Calculated properties

YAu3Al7 (R-3c) by r2SCAN → absorption of a small sphere in water (400 to 700 nm) 9.8 μm²/μm³, absorption of a small sphere in water (700 to 1350 nm) 3.4 μm²/μm³
Ca2Ge4Pt3Rh (P-4m2) by r2SCAN → absorption of a small sphere in water (400 to 700 nm) 26 μm²/μm³, absorption of a small sphere in water (700 to 1350 nm) 5.0 μm²/μm³
Hg4Te2SeS (I-42m) by r2SCAN+rVV10 → absorption of a small sphere in water (400 to 700 nm) 11 μm²/μm³, absorption of a small sphere in water (700 to 1350 nm) 3.0 μm²/μm³
Au2InSn2 (P21/m) by r2SCAN → absorption of a small sphere in water (400 to 700 nm) 8.8 μm²/μm³, absorption of a small sphere in water (700 to 1350 nm) 2.1 μm²/μm³
Au5Ga3Sr2 (P-4m2) by r2SCAN → absorption of a small sphere in water (400 to 700 nm) 25 μm²/μm³, absorption of a small sphere in water (700 to 1350 nm) 4.8 μm²/μm³
MgN4ScTa2 (P2/m) by r2SCAN → absorption of a small sphere in water (400 to 700 nm) 37 μm²/μm³, absorption of a small sphere in water (700 to 1350 nm) 5.8 μm²/μm³
Sr2PdGa5 (Cmcm) by r2SCAN → absorption of a small sphere in water (400 to 700 nm) 16 μm²/μm³, absorption of a small sphere in water (700 to 1350 nm) 4.3 μm²/μm³
Au4BaMg2Zn (R-3m) by r2SCAN → absorption of a small sphere in water (400 to 700 nm) 14 μm²/μm³, absorption of a small sphere in water (700 to 1350 nm) 3.6 μm²/μm³
Al12CuSc4 (Im-3m) by r2SCAN → absorption of a small sphere in water (400 to 700 nm) 11 μm²/μm³, absorption of a small sphere in water (700 to 1350 nm) 4.3 μm²/μm³
AgCu2Se4Te (I-42m) by r2SCAN+rVV10 → absorption of a small sphere in water (400 to 700 nm) 23 μm²/μm³, absorption of a small sphere in water (700 to 1350 nm) 5.3 μm²/μm³
AgCLa2Os (P4/mmm) by r2SCAN → absorption of a small sphere in water (400 to 700 nm) 21 μm²/μm³, absorption of a small sphere in water (700 to 1350 nm) 6.0 μm²/μm³
Ag6PdZn10 (P-31m) by r2SCAN → absorption of a small sphere in water (400 to 700 nm) 14 μm²/μm³, absorption of a small sphere in water (700 to 1350 nm) 2.5 μm²/μm³
Hf2Pd3 (C2/m) by r2SCAN → absorption of a small sphere in water (400 to 700 nm) 14 μm²/μm³, absorption of a small sphere in water (700 to 1350 nm) 7.9 μm²/μm³
Cu3Ge4RhSr2 (P-4m2) by r2SCAN → absorption of a small sphere in water (400 to 700 nm) 29 μm²/μm³, absorption of a small sphere in water (700 to 1350 nm) 4.3 μm²/μm³
BaCuAl2 (Cmcm) by r2SCAN → absorption of a small sphere in water (400 to 700 nm) 17 μm²/μm³, absorption of a small sphere in water (700 to 1350 nm) 7.9 μm²/μm³
Ni2TiZn (P4/mmm) by r2SCAN → absorption of a small sphere in water (400 to 700 nm) 12 μm²/μm³, absorption of a small sphere in water (700 to 1350 nm) 6.8 μm²/μm³
AgCa2Sn (Fm-3m) by r2SCAN → absorption of a small sphere in water (400 to 700 nm) 20 μm²/μm³, absorption of a small sphere in water (700 to 1350 nm) 7.0 μm²/μm³
LuAlSi (Cmcm) by r2SCAN → absorption of a small sphere in water (400 to 700 nm) 11 μm²/μm³, absorption of a small sphere in water (700 to 1350 nm) 4.2 μm²/μm³
Ca2Pt2Ga3Sn (Cm) by r2SCAN → absorption of a small sphere in water (400 to 700 nm) 18 μm²/μm³, absorption of a small sphere in water (700 to 1350 nm) 6.2 μm²/μm³
IrNi2Ta (P4/mmm) by r2SCAN → absorption of a small sphere in water (400 to 700 nm) 7.3 μm²/μm³, absorption of a small sphere in water (700 to 1350 nm) 2.1 μm²/μm³
YZn2 (Fd-3m) by r2SCAN → absorption of a small sphere in water (400 to 700 nm) 26 μm²/μm³, absorption of a small sphere in water (700 to 1350 nm) 4.0 μm²/μm³
Hf3Zr3IrBi2 (P-62m) by r2SCAN → absorption of a small sphere in water (400 to 700 nm) 15 μm²/μm³, absorption of a small sphere in water (700 to 1350 nm) 4.6 μm²/μm³
zirconium carbosulfide MAX phase by r2SCAN → absorption of a small sphere in water (400 to 700 nm) 22 μm²/μm³, absorption of a small sphere in water (700 to 1350 nm) 5.7 μm²/μm³
NSeTi3 (Cmcm) by r2SCAN → absorption of a small sphere in water (400 to 700 nm) 17 μm²/μm³, absorption of a small sphere in water (700 to 1350 nm) 4.8 μm²/μm³
Ca2In2Ni (C2/m) by r2SCAN → absorption of a small sphere in water (400 to 700 nm) 26 μm²/μm³, absorption of a small sphere in water (700 to 1350 nm) 5.6 μm²/μm³
AlGaRh (I4mm) by r2SCAN → absorption of a small sphere in water (400 to 700 nm) 8.7 μm²/μm³, absorption of a small sphere in water (700 to 1350 nm) 6.6 μm²/μm³
Nb12WSn3 (Pmmm) by r2SCAN → absorption of a small sphere in water (400 to 700 nm) 12 μm²/μm³, absorption of a small sphere in water (700 to 1350 nm) 3.5 μm²/μm³
GaIn6Sn (P-1) by r2SCAN → absorption of a small sphere in water (400 to 700 nm) 4.9 μm²/μm³, absorption of a small sphere in water (700 to 1350 nm) 1.7 μm²/μm³
Au3Rh2Ti3 (P-62m) by r2SCAN → absorption of a small sphere in water (400 to 700 nm) 12 μm²/μm³, absorption of a small sphere in water (700 to 1350 nm) 4.1 μm²/μm³
AlAu4Ba2Ge3 (P-4m2) by r2SCAN → absorption of a small sphere in water (400 to 700 nm) 20 μm²/μm³, absorption of a small sphere in water (700 to 1350 nm) 6.9 μm²/μm³
AuBa2Te3 (Cmcm) by r2SCAN+rVV10 → absorption of a small sphere in water (400 to 700 nm) 5.0 μm²/μm³, absorption of a small sphere in water (700 to 1350 nm) 12 μm²/μm³
Cu2In3La2 (C2/m) by r2SCAN → absorption of a small sphere in water (400 to 700 nm) 17 μm²/μm³, absorption of a small sphere in water (700 to 1350 nm) 4.6 μm²/μm³